{"compound": "Fr4Sb2S5", "space_group": "P1", "method": "r2SCAN+rVV10", "magnetic moment [μ_B/atom]": 0.00}